PdFeCo3Ni3 in P4mm / LDA / computed energy band gap: 0.0 eV
Y2Sc2GaN5 in #160, -2% (0001) biaxial strain / PBEsol / a-axis length: 3.197 angstrom / lattice parameter c: 39.63 angstrom / ρ: 5.787 g/cm³ / mean nearest-neighbour distance: 2.243 angstrom / shortest N–neighbor distance in the first coordination shell: 2.173 angstrom / distance from nitrogen to the furthest atom in its first coordination sphere: 2.356 angstrom
PtNiGeSi in #26, ε_[001] = +2%, uniaxial / PBEsol / a-axis length: 3.477 angstrom / cell length b: 5.878 angstrom / lattice parameter c: 5.525 angstrom / ρ: 10.43 g/cm³ / mean nearest-neighbour distance: 2.342 angstrom / shortest Pt–neighbor distance in the first coordination shell: 2.363 angstrom
RhCoCuAl in F-43m / PBEsol / lowest ω_opt(Γ) (< 0 if imaginary): 187.9 cm^-1
Ca2BiTaO6 in #87 / PBEsol / cell volume per atom: 14 Å³ per atom
NiV2O6 in C2/m / PBEsol (remark: doubtful) / average electron effective mass: 5.23 m₀
TiTaNbC3 in #164, P-3m1 atomic arrangement with 33% mixed pairs / PBE / a-axis length: 3.139 angstrom / lattice parameter c: 15.33 angstrom / ρ: 9.084 g/cm³ / mean nearest-neighbour distance: 2.208 angstrom
Ag3BSe3 in #167 / SevenNet-0 (machine-learned potential) (remark: doubtful: it relaxed to a cell whose proportions differ from the given one's by over 8%) / incompressibility: 38 GPa
KNaTa2S6 in P4/mmm, at 8 GPa / PBEsol / computed energy band gap: 0.0 eV
MoSn2 in #180 / PBEsol / ρ: 9.649 g/cm³ / mean nearest-neighbour distance: 2.881 angstrom / a-axis length: 5.178 angstrom / lattice parameter c: 7.412 angstrom / average of the 10 shortest interatomic distances from the Sn site: 2.950 angstrom
WSTe, sheet / HSE06 (remark: doubtful) / ionisation energy: 4.0 eV
PbRuO3 in #221 / PBEsol (remark: doubtful) / cell volume per atom: 12 Å³ per atom
LiOs2CuO6 in R32 / r2SCAN (remark: doubtful: it includes the strain energy of another functional's geometry) / E_form: -1.1 eV per atom
Si3Ge2Sn in P3m1, +1% biaxial strain in the (0001) plane / PBEsol / lowest ω_opt(Γ) (< 0 if imaginary): 53.66 cm^-1
Cd5SeTe4 in R3m / PBE / average electron effective mass: 0.04 m₀
Mg7La in #123, -2% (001) biaxial strain / PBEsol (remark: without LO-TO splitting) / ω_max(Γ): 244 cm^-1
ordered Zr0.75Hf0.25O2 in #15 / PBEsol / total energy with respect to the P-4m2-ordered phase: -0.171 meV atom⁻¹
NbPtSi in #216, P = 16 GPa / r2SCAN / density of states within about 0.2 eV of the Fermi energy: 1.225 states/eV per atom / Fermi velocity averaged over the Fermi surface: 2.508 10⁵ m/s
MgCu2O4 in #227 / r2SCAN / largest local magnetic moment (spin contribution): 0.946 μ_B
ordered W0.5Mo0.5Al5 in #149, +2% biaxial strain in (0001), no Poisson relaxation / PBEsol / mean nearest-neighbour distance: 2.757 angstrom / shortest W–neighbor distance in the first coordination shell: 2.755 angstrom / distance from tungsten to the furthest atom in its first coordination sphere: 2.875 angstrom
MgLaAlO4 in #107 / PBEsol / cell volume per atom: 12 Å³ per atom
ordered Mg0.5Zn0.5S0.5Se0.5 in #156, +2.4% (0001) biaxial strain / GW (G0W0@PBE) / computed energy band gap: 3.2 eV
ZrSSe, 2D form / r2SCAN / computed smallest valence-to-conduction band gap at the same k-point: 1.605 eV
TlInSSe in #123, P = 2 GPa / PBE / cell volume per atom: 24 Å³ per atom